Simulation summary

Compound, Symmetry, System, Theory, Cleavage energy [J/m2]
PtSe2Br2, C2/m, "sheet, 1 layer", r²SCAN+rVV10, 0.31